{"formula": "monoclinic AlNbO₄", "case": "-0.75% strain applied along the [010] axis", "xc": "r²SCAN+D3(BJ)", "orientationally averaged effective hole mass (harmonic average) [mₑ]": 2.885, "strain energy [meV per atom]": 0.603, "uniaxial stress (+ tensile, − compressive) [GPa]": -2.211}
{"formula": "rhombohedral In4 Ir2 Mn1", "sg": "R-3m", "xc": "DFT (PBEsol)", "remark": "not the ground state", "incompressibility [GPa]": 136}
{"formula": "U2N2Te", "sg": "I4/mmm", "case": "+5.4% shear strain between [100] and [001]", "xc": "BEEF-vdW", "magnetic moment [Bohr magnetons per atom]": 0.80}
{"formula": "Ga2SbP", "sg": "Pmc21", "xc": "hybrid DFT (HSE06)", "calculated Eg (direct) [eV]": 0.853, "modulus of rigidity (Hill average) [GPa]": 43.43, "isotropic Young's modulus in the Voigt–Reuss–Hill (VRH) scheme [GPa]": 107.3, "polycrystalline Poisson's ratio ν (Hill average)": 0.235, "calculated Vickers hardness (empirical relation) [GPa]": 6.558, "speed of sound (longitudinal, polycrystalline) [km/s]": 5.018}
{"formula": "orthorhombic ordered Mg₀.₂Zn₀.₈S₀.₈Se₀.₂", "sg": "Imm2", "xc": "PET-MAD-S 1.6 (machine-learned potential)", "atomic volume [Å^3/atom]": 20.8}
{"formula": "monoclinic Ag1 Al2 Cu1 Te4", "sg": "C2", "xc": "DFT (PBEsol)", "atomic volume [Å^3/atom]": 28.4}
{"formula": "trigonal ordered Cs₀.₅K₂.₅P", "sg": "P3m1", "case": "keeping the RbK₅P₂ lattice", "xc": "DFT (r2SCAN)", "average electron effective mass [mₑ]": 0.20}
{"formula": "monoclinic C₆H₃F₃", "sg": "C2/c", "case": "external pressure of 3 GPa", "xc": "HSE06+D3(BJ)", "calculated band gap [eV]": 5.42}
{"formula": "trigonal C5 Nb1 Si3 Ti1", "sg": "P3m1", "case": "+1% axial strain along [0001] at fixed cross-section", "xc": "CHGNet 0.3.0 (machine-learned potential)", "strain energy [meV per atom]": 0.789, "uniaxial stress (+ tensile, − compressive) [GPa]": 2.236}
{"formula": "hexagonal Ni1 Sc5", "sg": "P6₃/mmc", "xc": "OFR2", "electronic DOS in a window of about ±0.4 eV centered on the Fermi energy [states/eV per atom]": 1.640}
{"formula": "orthorhombic Cu₂GeSe₃", "case": "+2.25% axial strain along [010] at fixed cross-section", "xc": "DFT (r2SCAN)", "average nearest-neighbor distance [Å]": 2.405, "smallest first-neighbour distance of germanium [Å]": 2.394, "maximum first-shell Ge–neighbour separation r_max [Å]": 2.517}
{"formula": "ZrVS4", "sg": "P-3m1", "xc": "rVV10", "formation energy [eV per atom]": -1.26}
{"formula": "Mn2IrNi3Ga2", "sg": "P-4m2", "xc": "DFT (PBEsol)", "calculated band gap [eV]": 0.00}
{"formula": "orthorhombic Ga4 Hf1 Ti2", "sg": "Immm", "xc": "SCAN+rVV10", "electronic DOS in a window of about ±0.2 eV centered on the Fermi energy [states/eV per atom]": 0.444}
{"formula": "orthorhombic Al1 Co1 Ru1 Ta1", "sg": "Pmmm", "xc": "DFT (LDA)", "remark": "doubtful: the run may have ended in a false, metastable or unconverged electronic or spin state", "magnetic moment [Bohr magnetons per atom]": 0.03}
{"formula": "tetragonal Cd1 Hg1 Mg1 Pb1 Se4", "sg": "I-4", "case": "external pressure of 1.5 GPa", "xc": "hybrid DFT (HSE06)", "calculated Eg (direct) [eV]": 2.353}
{"formula": "monoclinic Cl6 Ga1 Ta2", "sg": "C2/m", "case": "ε_biax = -1% in the (001) plane", "xc": "r²SCAN+rVV10", "unit-cell parameter a [Å]": 12.64, "unit cell dimension b [Å]": 3.288, "c-axis length [Å]": 10.59, "density ρ [g cm⁻³]": 5.231, "average nearest-neighbor distance [Å]": 2.553, "smallest first-neighbour distance of chlorine [Å]": 2.488}
{"formula": "monoclinic Be2 F5 K1", "sg": "C2", "case": "-0.5% strain applied along the [001] axis", "xc": "hybrid DFT (HSE06)", "calculated band gap [eV]": 9.49}
{"formula": "tetragonal Nb3 S2", "sg": "I4/mmm", "xc": "vdW-DF2", "remark": "without LO-TO splitting", "highest phonon wavenumber at q = 0 (without LO–TO splitting) [cm^-1]": 301}
{"formula": "tetragonal C1 La1 Mo2 Si2", "sg": "P4/mmm", "xc": "MACE-MPA-0 (machine-learned potential)", "single-crystal elastic constant C44 [GPa]": 77.19, "polycrystalline Poisson's ratio ν (Hill average)": 0.287, "speed of sound (longitudinal, polycrystalline) [km/s]": 6.641, "polycrystalline shear wave velocity [km/s]": 3.627, "Debye temperature derived from elastic moduli [K]": 471.1}
{"formula": "rhombohedral B2 Cr1 Ga1 O6", "sg": "R-3", "case": "magnetic configuration: parallel", "xc": "DFT (r2SCAN)", "atomic volume [Å^3/atom]": 8.6}
{"formula": "tetragonal Ag1 Mg1 Y2", "sg": "P4/mmm", "xc": "OFR2", "formation energy [eV per atom]": -0.21}
{"formula": "ErSeBr", "sg": "Pmmn", "case": "on the lattice of ErSeI", "xc": "rVV10", "average nearest-neighbor distance [Å]": 2.849, "average nearest-neighbor distance at the 2-coordinate Br site [Å]": 2.841}
{"formula": "PrNiSi", "sg": "P4/nmm", "xc": "hybrid DFT (HSE06)", "magnetic moment [Bohr magnetons per atom]": 0.82}
{"formula": "tetragonal Co2 Ge2 Hf1 Ni1", "sg": "P-4m2", "xc": "MACE-MPA-0 (machine-learned potential)", "single-crystal elastic constant C11 [GPa]": 161.7, "single-crystal elastic constant C12 [GPa]": 144.9, "single-crystal elastic constant C13 [GPa]": 106.8, "single-crystal elastic constant C33 [GPa]": 259.4, "single-crystal elastic constant C44 [GPa]": -87.72}
{"formula": "trigonal Cd5 Hg1 S1 Se5", "sg": "P3m1", "xc": "DFT (PBEsol)", "modulus of rigidity (Hill average) [GPa]": 14.90, "isotropic Young's modulus in the Voigt–Reuss–Hill (VRH) scheme [GPa]": 40.87, "single-crystal elastic constant C11 [GPa]": 74.01, "single-crystal elastic constant C12 [GPa]": 45.53, "single-crystal elastic constant C13 [GPa]": 38.56}
{"formula": "Hf3NbC3N", "sg": "Amm2", "xc": "DFT (r2SCAN)", "density ρ [g cm⁻³]": 11.84, "average nearest-neighbor distance [Å]": 2.255, "unit-cell parameter a [Å]": 3.221, "unit cell dimension b [Å]": 6.451, "c-axis length [Å]": 9.161, "average nearest-neighbor distance at the 6-coordinate Nb site [Å]": 2.268}
{"formula": "monoclinic C₆H₅N₃OS", "sg": "P2₁", "case": "external pressure of 4 GPa", "xc": "HSE06+D3(BJ)", "calculated Eg (direct) [eV]": 3.367}
{"formula": "HfTi2S6", "sg": "C2/m", "xc": "MACE-MPA-0+D3(BJ) (machine-learned potential)", "formation energy [eV per atom]": -1.49}
{"formula": "orthorhombic Co4 Mo1 Rh1 Ru1 Ta1", "sg": "Amm2", "case": "+1.5% strain applied along the [100] axis", "xc": "hybrid DFT (HSE06)", "atomic volume [Å^3/atom]": 12.3}
{"formula": "YZrTaO6", "sg": "P-31c", "xc": "DFT (r2SCAN)", "single-crystal elastic constant C33 [GPa]": 170.1, "single-crystal elastic constant C44 [GPa]": 81.38, "polycrystalline Poisson's ratio ν (Hill average)": 0.293, "speed of sound (longitudinal, polycrystalline) [km/s]": 6.434, "polycrystalline shear wave velocity [km/s]": 3.484, "Debye temperature derived from elastic moduli [K]": 489.0}
{"formula": "tetragonal Co1 Cu1 Pt4 Ru2", "sg": "P4/mmm", "case": "(001) plane strained biaxially by -1.5%, remaining dimensions unchanged", "xc": "DFT (r2SCAN)", "remark": "doubtful", "orbital part of the moment on the most strongly magnetic element [μB]": 0.073, "strain energy [meV per atom]": 10.07, "⟨σ∥⟩ (tension positive) [GPa]": -7.831}